Calculations on the initial uptake of BCl3 with no inhibitor on Si0.5Ge0.5(100)-(2×1), with one Cl on each dimer atom versus amorphous SiO2 with 4.1 OH per nm² (precursor at 10 Pa) with transition-state theory on r2SCAN+rVV10 (no better than guessing on published processes) (remark: this method missed its lab check on sticking probabilities; first steps on ideal surfaces, not a film's selectivity; one patch of a glass that a learned potential made; the limits are for a further step that takes 1 s or no time; the slab has a lower form; this approach missed its lab check on selectivity) yield a lower bound on log10 of the ratio of the uptake rate on Cl-terminated SiGe to that on SiO2 at 400 °C of -24.1, a lower bound on log10 of the ratio of the uptake rate on Cl-terminated SiGe to that on SiO2 at 500 °C of -22.8, a lower bound on log10 of the ratio of the uptake rate on Cl-terminated SiGe to that on SiO2 at 600 °C of -21.7, an upper bound on the base-10 logarithm of the ratio of the uptake rate on chlorine-passivated SiGe to that on SiO2 at 400 °C of -16.5, an upper bound on the base-10 logarithm of the ratio of the uptake rate on chlorine-passivated SiGe to that on SiO2 at 500 °C of -14.4 and an upper bound on the base-10 logarithm of the ratio of the uptake rate on chlorine-passivated SiGe to that on SiO2 at 600 °C of -12.7.